Simulation summary

Within r²SCAN+rVV10 on rescaled r²SCAN geometries, I bound to the Si vacancy in rhodium silicide RhSi [No. 62] (I coordination: 6 Rh + 4 Si) (remark: not checked against measurements; the lowest interstitial has a host atom off its site, which may take a high barrier to reach; the small cell strains the interstitial, raising its energy) is found to have an interstitial I–vacancy binding energy without zero-point correction (positive = attractive) of 5.48 eV and an energy released when the vacancy captures an interstitial I atom (positive if exothermic, with r²SCAN zero-point correction) of 5.48 eV.